First-principles data

BaZn3V2O8(OH)2 (R-3m) / r2SCAN with HSE06 band edges (remark: By its imaginary polar vibration the perfect crystal would distort at 0 K, and these numbers are for the undistorted form) / n-type Fermi-level limit below the conduction band edge 1.29 eV
BaTaF7 (Pa-3) / r2SCAN with HSE06 band edges (remark: only lower bounds) / n-type Fermi-level limit below the conduction band edge 0.39 eV